Formula, Space group, System, Functional, Remark, Result
orthorhombic nickel monosilicide, #62, +1.2% [001] uniaxial strain, GFN1-xTB (tight binding), doubtful: it relaxed to a cell whose proportions differ from the given one's by over 8%, strain-induced change in total energy 0.683 meV per atom; uniaxial stress (tension positive) 0.817 GPa
magnesium zinc oxide Mg₃Zn₂O₅, #139, P = 5 GPa, DFT-PBE, -, change in cell volume -2.936 %